Simulation summary

bare Ru(0001) versus amorphous HfO2 with 6.7 OH per nm², initial uptake of (cyclopentadienyl)tris(dimethylamido)hafnium after the inhibitor acetylacetone (enol) (100 Pa; a layer with a one-molecule gap in each cell wherever it stays), precursor at 10 Pa by transition-state theory on rev-vdW-DF2//r2SCAN+rVV10 (no better than guessing on published processes) (remark: this method missed its lab check on sticking probabilities; first steps on ideal surfaces, not a film's selectivity; one patch of a glass that a learned potential made; this approach missed its lab check on selectivity; uptake on HfO2 is rough) → log10 of the uptake rate on Ru(0001) over that on HfO2 (150 °C) 17.4, log10 of the uptake rate on Ru(0001) over that on HfO2 (250 °C) 13.6